Calculated properties

With r²SCAN, we obtain for LiTaN2 (lithium tantalum nitride) (I-42d) a lowest optical phonon at the zone centre (negative if imaginary) of 182.9 cm⁻¹, a mean electronic relative permittivity of 5.718, a long-wavelength refractive index (mean over directions) of 2.391 and a birefringence (extraordinary less ordinary index) of 0.259.

Calculations on Y2CuAgC (yttrium copper silver carbide) (P4/mmm) with r²SCAN yield a lowest optical phonon at the zone centre (negative if imaginary) of 61.73 cm⁻¹.